DFT results

[r²SCAN+rVV10] w-Al0.75Sc0.25N:Y with Y at 16.7% of cation sites, (0001) film at 0% biaxial strain, one quasi-random Al28Sc12Y8N48 cell, single domain (remark: not checked against measurements): elastic modulus C11 = 263 GPa, elastic modulus C12 = 145 GPa, elastic modulus C13 = 129 GPa, elastic modulus C33 = 194 GPa, elastic modulus C44 = 90 GPa
[r²SCAN+rVV10] Sn-substituted ZrO2 in the antipolar orthorhombic Pbca structure (6.25% of cation sites) with uncompensated vacancies on 3.12% of the O sublattice, stress-free, one quasi-random Zr30Sn2O62 cell: effective coordination number of tin = 5.0, average bond distance of Sn to its bonded neighbors = 2.284 angstrom, effective coordination number of zirconium = 6.7, average bond distance of Zr to its bonded neighbors = 2.144 angstrom, effective coordination number of oxygen = 3.4, average bond distance of O to its bonded neighbors = 2.146 angstrom
[optB88-vdW//rev-vdW-DF2] the reaction Mo(PhEt)2* → Mo(cyclo[C(CHCH3)CHCHCHCHCH])(PhEt)* + H* on Mo(110) precovered with 9.1 H per nm², 1.75 nm² cell, PhEt: ethylbenzene (remark: the same calculation in rev-vdW-DF2 missed its lab check on clean surfaces' barriers): reaction barrier measured from the adsorbed reactant = 0.37 eV, change in apparent activation energy relative to the clean surface, both measured from the gas phase = 0.21 eV
[r²SCAN+rVV10//rev-vdW-DF2] the reaction O2* → 2 O* on Rh(111) precovered with 2.0 CH2CHCH2 per nm², 1.01 nm² cell (remark: the same calculation in rev-vdW-DF2 missed its lab check on clean surfaces' barriers; the slab's lower magnetic state isn't used; the clean surface's value is doubtful): change in apparent activation energy relative to the clean surface, both measured from the gas phase = -0.19 eV
[LAK on r²SCAN geometries] non-crystalline Ga-Zn oxide of metal composition Ga:Zn = 5:1, O atom (bonded to 3 Ga; 3.25 Å from the defect) at an O vacancy holding two H (charge +2; as one H on metal and a hydroxyl; the missing O was bonded to 2 Ga and 2 Zn; nearest metals Ga at 1.8 Å, Zn at 2.2 Å, Ga at 2.3 Å, Zn at 2.5 Å and Ga at 3.2 Å) (remark: such values missed their lab check; a learned potential made the glass): ¹⁷O QCC (C_Q) = 5.69 MHz
[harmonic transition-state theory on optB88-vdW//rev-vdW-DF2] RuH2(PF3)2* → RuH(PF3)2* + H* on Ru(0001) (remark: the same calculation in rev-vdW-DF2 missed its lab check on barriers; a bond is so stretched that an adsorbate may be little more than its pieces; a ligand is bound by another atom than usual): log10 of the reverse rate constant in s⁻¹ at 300 °C, per site at unit coverages = 10.9
[PBEsol ΔSCF on r²SCAN+rVV10 geometries] monoclinic HfO2(001) after fluorination, with 7.6 F atoms/nm² in bridge sites, surface Hf atom (bonded to 4 O and 2 F, and to Cl of the adsorbate; 0.9 Å below the adsorbate-free surface's top heavy atom) beside reacted SiMe3Cl (split into C3H9Si (on O) and Cl (on Hf)), coverage 0.95 per nm² (remark: its lab check passed, but had no case like this; one of several forms of this termination; the surface is metastable, as it has a lower form; other products may be lower; less sure for a transition metal in a compound): Hf 4f7/2 relative binding energy (substrate line set to zero) = 0.45 eV
[r²SCAN+rVV10] short-circuited RhAl/PbTiO3/RhAl (001) heterostructure with Rh-terminated RhAl and with PbTiO3 in the tetragonal P4mm phase, 17 cation planes thick, ending in PbO, CsCl-type RhAl strained to fit the film, abrupt single-domain model (remark: this method missed its lab check; the electrode is strained by up to 7.8%; includes any change in the interface's bonding): change in electron barrier height on polarisation reversal (pointing away from the electrode minus towards it) = 0.26 eV, n-type SBH difference between polarization states (away from minus toward the electrode, scaled to large film thickness) = 0.27 eV, effective screening length λ = 0.013 angstrom
[DD-PBE0] fluorine substituting for oxygen in amorphous indium gallium zinc oxide (In:Ga:Zn = 1:1:4), at an O site originally bonded to Ga at 1.84 Å, Ga at 1.88 Å, Zn at 2.02 Å, Zn at 2.25 Å (remark: a learned potential made the glass; not checked against measurements; one site in one model; includes a lasting rearrangement of the glass): energy of the oxygen vacancy filling reaction with half a molecule of F2 (defect charge 0 unfilled and +1 filled, Fermi level at the conduction band minimum, negative if favoured) = -4.09 eV, energy of the oxygen vacancy filling reaction with half a molecule of F2 (defect charge +2 unfilled and +1 filled, Fermi level at the conduction band minimum, negative if favoured) = -5.10 eV
[LDA on r²SCAN geometries] IrAl in Pm-3m, glide on (110) with slip vector 1/2[1-11], under 3% compressive strain along the plane's normal, counting the work against that constant stress (remark: not checked against measurements): generalized stacking fault energy (GSFE) at the end of the slip path, relaxed only normal to the fault plane = 1847 mJ/m²
[HSE06-D3(BJ)//r²SCAN+rVV10] amorphous Si3N4, surface groups: 4.3 NH2/nm² + 4.3 NH/nm², reaction [C2H3O2]* + Ru(EtCp)(dmpd) → dmpd* + [C2H3O2]Ru(EtCp) (Ru(EtCp)(dmpd) = (2,4-dimethylpentadienyl)(ethylcyclopentadienyl)ruthenium) at a full inhibitor layer of acetic acid (bound by AcOH + NH2* → C2H3O2* + NH3; 4.3 per nm²), 1.16 nm² cell (remark: not checked against measurements; from a constrained structure, not a true saddle; its edge-sharing tetrahedra may be unusually reactive; one patch of a glass that a learned potential made; the slab has a lower form): apparent activation energy relative to the separated reactants = 4.86 eV, activation barrier from the adsorbed state = 5.86 eV
[HSE06 on r²SCAN+rVV10 geometries] yttrium-doped HfO2 in the polar Pca2_1 phase, Y on 6.25% of cation sites with compensating V_O on 1.56% of O sites, (111) film at +1% biaxial strain, one quasi-random Hf30Y2O63 cell (remark: not checked against measurements): computed VBM–CBM gap (counting any defect levels) = 4.98 eV
[ωB97M-V//ωB97X-D3(BJ)] the gas-phase dissociation Ir(allyl)(CO)2 → Ir(allyl)(CO) + CO (remark: not checked against measurements): BDE(0 K) = 2.44 eV
[optB88-vdW//rev-vdW-DF2] the reaction CH3CH* → CH3C* + H* on Ir(211) (remark: not checked against measurements): reaction energy with each species adsorbed separately = -0.48 eV
[RPBE//rev-vdW-DF2] dissociation of adsorbed SiHI3 into SiI3* and H* on Si-terminated NiSi2(111): TS energy vs. gas-phase reactant = 0.67 eV
[RPBE] diffusion of chromium atoms along the Σ9 coincidence-site-lattice symmetric tilt boundary (221)[1-10] in fcc gold (remark: the same calculation in r2SCAN missed its lab check): Q ∥ [1-10] (incl. any defect formation) = 0.84 eV, Q ∥ [11-4] (incl. any defect formation) = 0.91 eV
[PBEsol (partly with r²SCAN force constants) + T-matrix and Boltzmann transport] zinc-blende GeSi, Zr_Ge, ordered model, neutral, Zr relaxed off the site (remark: the same calculation in r2SCAN missed its lab check; from a small supercell, whose images affect the defect strongly; the real, disordered material conducts heat much less well): lattice thermal conductivity at 300 K for a defect concentration of 1 × 10¹⁷ cm⁻³ = 108 W/(m K), phononic thermal conductivity at 300 K with 1 × 10¹⁸ defects per cubic centimeter = 104 W/(m K), phonon contribution to the thermal conductivity at 300 K with 1 × 10¹⁹ defects per cm³ = 81.1 W/(m K), lattice thermal conductivity κ_L (300 K, 1e20 defects/cm³) = 38.6 W/(m K), lattice thermal conductivity κ_L (300 K, 1e21 defects/cm³) = 13.6 W/(m K)
[scalar-relativistic r²SCAN] isolated neutral I–Ba diatomic system, lowest electronic state found: energy separation of the two lowest-lying electronic configurations found at an internuclear distance of 0.35 Å = 0.52 eV, energy separation of the two lowest-lying electronic configurations found at an internuclear distance of 0.8 Å = 0.22 eV, energy separation of the two lowest-lying electronic configurations found at an internuclear distance of 0.9 Å = 0.59 eV, energy separation of the two lowest-lying electronic configurations found at an internuclear distance of 1 Å = 0.90 eV, energy separation of the two lowest-lying electronic configurations found at an internuclear distance of 1.1 Å = 0.09 eV, energy separation of the two lowest-lying electronic configurations found at an internuclear distance of 1.2 Å = 0.18 eV
[r²SCAN-D4//ωB97X-D3(BJ)] gaseous RuCl3, name: ruthenium trichloride (remark: not checked against measurements): VIE = 9.35 eV, AIE = 9.25 eV, VEA = 2.73 eV, electron affinity (adiabatic) = 3.38 eV, VDE of the anion = 3.82 eV
[PBE0-D3(BJ)//ωB97X-D3(BJ)] gaseous SnCl(OH)3, name: chlorotrihydroxotin (remark: not checked against measurements): VIE = 11.31 eV, AIE = 10.53 eV, VEA = 0.54 eV, electron affinity (adiabatic) = 1.63 eV, VDE of the anion = 3.24 eV
[r²SCAN+rVV10] a free-standing (211) film of 5 cation layers cut from antipolar orthorhombic (Pbca) ZrO2, indexed on a 10.1 × 5.3 × 5.1 Å cell, at +3% biaxial strain, bare (remark: not checked against measurements): average bond length in cation layer 1 from the surface (averaged over both surfaces) = 2.099 angstrom, average bond length in cation layer 2 from the surface (averaged over both surfaces) = 2.156 angstrom, average bond length in cation layer 3 from the surface (averaged over both surfaces) = 2.167 angstrom
[HSE06 + transition-state theory with a kT/h prefactor] Ge dangling bond back-bonded to three Ge atoms near the nitrided GeO2/Ge(001) interface, 0.9 Å into the Ge from interface 2, total charge 0, reaction: Ge• + H2 → Ge-H + H (remark: one path at one site in one model; the released atom ends up bonded, not free; not checked against measurements): log10 of the forward rate constant (s⁻¹) from the ZPE-corrected barrier at 125 °C = -5.9, log10 of the forward rate constant (s⁻¹) from the ZPE-corrected barrier at 400 °C = 2.0, log10 k_r (s⁻¹, ZPE-corrected, T = 125 °C) = 5.3, log10 k_r (s⁻¹, ZPE-corrected, T = 400 °C) = 8.6
[LAK on r²SCAN geometries] amorphous oxide with a metal composition of In:Ga:Zn = 5:1:3, In atom (bonded to 6 O; 3.83 Å from the defect) at an O vacancy (charge 0; the missing O was bonded to 2 In, 1 Ga and 1 Zn; nearest metals In at 1.6 Å, In at 2.0 Å, Zn at 2.5 Å, Ga at 2.8 Å and Zn at 3.6 Å) (remark: such values missed their lab check, which had only other elements; a learned potential made the glass; the sign means little, as η is near 1): quadrupole coupling constant C_Q of ¹¹⁵In = 130 MHz
[LAK on r²SCAN geometries] non-crystalline Ga-Zn oxide of metal composition Ga:Zn = 1:2, O atom (bonded to 4 Zn; 3.61 Å from the defect) at interstitial H (charge -1; as a hydroxyl; nearest metals Ga at 2.3 Å, Ga at 2.5 Å, Ga at 2.6 Å, Zn at 3.1 Å and Zn at 3.1 Å) (remark: such values missed their lab check; a learned potential made the glass; metals trap two of the electrons, and in HSE06 such forms are almost never as stable as charge +1): ¹⁷O QCC (C_Q) = 4.77 MHz